First-principles data

[DFT (r2SCAN)] TiMnCu4Ga2 (P4/mmm): electronic DOS in a window of about ±0.4 eV centered on the Fermi energy = 0.343 states/eV per atom, spin polarization near the Fermi level = 11.27 %, highest spin magnetic moment among all atomic sites = 3.925 μB
[DFT-PBEsol] (100)-oriented tetragonal Cr₂MnV surface (I4/mmm, No. 139), thickness t = 10.0 Å: electronic DOS in a window of about ±0.2 eV centered on the Fermi energy = 0.985 states/eV per atom
[hybrid DFT (HSE06)] (100)-oriented tetragonal HgNa₂Se₄Sn surface (I4̄, No. 82), thickness t = 10.1 Å: avg. NN distance rNN = 2.606 Å, slab thickness between the outermost nuclei = 10.22 Å, shortest interatomic distance = 2.489 Å
[rVV10] monoclinic Hf₃S₃Se₅Ti (Pm, No. 6): ΔHf = -1.4 eV/atom